Computed values

We ran PBEsol on orthorhombic SrCaNi5Zn5 (Cmm2, #35) (+3% uniaxial strain along [100]) and found that its DOS near E_F (about ±0.4 eV) is 0.602 states/eV per atom.
We ran PBEsol+D3(BJ) on trigonal Bi3Sb3Se4S2 (P3m1, #156) and found that its DOS near E_F (about ±0.4 eV) is 0.152 states/eV per atom.
When Ag3CdNiSe4 (P-43m) (spins alternating (001) planes) is calculated with PBE, the DOS near E_F (about ±0.4 eV) is 0.745 states/eV per atom and the largest atomic spin magnetic moment is 0.601 μ_B.
We ran r2SCAN on Re2MoO9 (I4/mmm) (I4/mmm order with 67% unlike pairs) and found that its DOS near E_F (about ±0.4 eV) is 0.187 states/eV per atom.
We ran PBE+D3 on Ga4Al4N7As (Pm) (at 4.5 GPa) and found that its DOS near E_F (about ±0.4 eV) is 0.054 states/eV per atom.
When PbSiGe2 (P-4m2) (P-4m2 order) is calculated with PBE, the DOS near E_F (about ±0.4 eV) is 0.141 states/eV per atom.
We ran PBE on cubic PdSb3 (Im-3, #204) and found that its DOS near E_F (about ±0.4 eV) is 0.479 states/eV per atom.
When rhombohedral Ru2CoPdSi8 (R3m, #160) (at 6 GPa) is calculated with WC, the DOS near E_F (about ±0.4 eV) is 0.345 states/eV per atom.
We ran PW91 on orthorhombic MnZnTiO4 (Imma, #74) (+1.5% uniaxial strain along [001]) and found that its DOS near E_F (about ±0.4 eV) is 0.339 states/eV per atom, its spin polarization near the Fermi level is 39.44 % and its largest atomic spin magnetic moment is 4.185 μ_B.
When MnPd2 (Pnma) (+2% biaxial strain in the (001) plane, other dimensions held) is calculated with PBEsol, the DOS near E_F (about ±0.4 eV) is 0.530 states/eV per atom, the largest atomic spin magnetic moment is 3.827 μ_B, the elastic strain energy is 12.73 meV atom⁻¹ and the average of the two in-plane principal stresses (tension taken as positive) is 6.842 GPa. Experimentally, unstrained MnPd2 (orthorhombic, Pnma) has an ordered moment of 4 μB (powder, for Mn, sample with 32 at% Mn, neutron diffraction).
We ran revPBE+D3 on trigonal SnSTe (P3m1, #156) (+3% uniaxial strain along [0001]) and found that its DOS near E_F (about ±0.4 eV) is 0.328 states/eV per atom.
When Be2NiZnAl2 (Pm) (at 12 GPa) is calculated with PBEsol, the DOS near E_F (about ±0.4 eV) is 0.293 states/eV per atom.